Simulation summary

trigonal OsRhSrO6 (P312)
functional: r2SCAN
net magnetic moment μ: 0.0 Bohr magnetons per atom

Y6Rh2Sn (Immm)
functional: r2SCAN
net magnetic moment μ: 0.0 Bohr magnetons per atom

orthorhombic CrF5 (Pnma)
functional: r2SCAN+U+rVV10
net magnetic moment μ: 0.0 Bohr magnetons per atom

monoclinic URb2IBr5 (Cm)
functional: r2SCAN+U
net magnetic moment μ: 0.2 Bohr magnetons per atom

Na3Cr2PaS6 (C2/m)
functional: r2SCAN
net magnetic moment μ: 0.7 Bohr magnetons per atom

rhombohedral Pu3PdCs2O12 (R-3)
functional: r2SCAN+U
net magnetic moment μ: 0.3 Bohr magnetons per atom

CrNiRh2 (P4/mmm)
functional: r2SCAN
net magnetic moment μ: 0.2 Bohr magnetons per atom

tetragonal Rh9Fe2Cr (P4/mmm)
functional: r2SCAN
net magnetic moment μ: 0.6 Bohr magnetons per atom

WFeNi2 (I4/mmm)
functional: r2SCAN
net magnetic moment μ: 0.4 Bohr magnetons per atom

monoclinic PuAcO5H (C2/c)
functional: r2SCAN
net magnetic moment μ: 0.0 Bohr magnetons per atom

tetragonal GaTi5Te2 (I4/mcm)
functional: r2SCAN
net magnetic moment μ: 0.1 Bohr magnetons per atom

trigonal GaCrVC (P-3m1)
functional: r2SCAN
net magnetic moment μ: 0.0 Bohr magnetons per atom